Simulation summary

Formula & Symmetry & Method & Remark & ΔH$_f$ [eV/atom] \\
\hline
HInSe$_2$ & R3m & PBEsol+D3(BJ) & doubtful & -0.29 \\